Task: estimate the r2SCAN+rVV10 result for a B atom (bonded to 3 C, and to N of the surface) of intact adsorbed BMe3 on β-Si3N4(0001) with 6.0 NH2 and 6.0 NH per nm² (coverage 0.67 per nm²).
Answer: minimum B–C bond length 1.61 Å, maximum B–C bond length 1.63 Å, bond length between adsorbate B and surface N 1.69 Å and z coordinate relative to the highest non-hydrogen atom of the slab without adsorbate 1.7 Å